Formula  Symmetry  Method  Result
HfZrCu  Cmcm  DFT-r2SCAN  unscreened Drude plasma frequency ħω_p 3.57 eV; unscreened plasma energy (minimum over polarisation directions) 3.16 eV; first (lowest) plasmon energy 15.73 eV; solar energy absorption of an opaque layer 41 %; visible light transmission (VLT) through a 10 nm film 21 %; spectral width of the hyperbolic regime 0.00 eV
Ti₃NbFe₄  No. 123  DFT-r2SCAN  average Bader charge of Ti 1.21 e; average Bader charge of Nb 0.77 e; average Bader charge of Fe -1.10 e